Simulation summary

| Crystal | Symmetry | Case | Method | Remark | Result |
|---|---|---|---|---|---|
| silver bifluoride (AgHF₂) | R-3m, no. 166 | - | PBE0 | - | calculated largest gap near E_F 4.502 eV; calculated HOMO-LUMO gap 4.502 eV |
| LiY₃S₃Se₂ | P-62m, no. 189 | - | LDA | - | V/N 32.7 Å^3/atom |
| HfTa3WC5 | Cm | neutral C vacancy (site 1 of 5), 30-atom cell, from the pure elements | GGA-PBE | - | E_form 0.86 eV |
| LaPt₅ | P6/mmm, no. 191 | neutral native platinum interstitial, 36-atom cell, La-rich | GGA-PBEsol | doubtful | E_form 2.07 eV |
| In4AlP4As | Cm | - | GGA-PBEsol | - | hole effective mass m_h* harmonically averaged over directions 0.147 mₑ |
| HfTiGe₂Si₂ (110) | F222, no. 22 | 4.4 Å film | GGA-PBE | - | DOS within ~0.2 eV of E_F 0.606 states/eV per atom |
| HfMoO5 | Cm | - | r²SCAN | doubtful | hole effective mass m_h* harmonically averaged over directions 1.606 mₑ |
| Na₅Cl₃I₂ (100) | C2/m, no. 12 | 12.3 Å film | PW91 | - | surface energy 0.27 J/m^2 |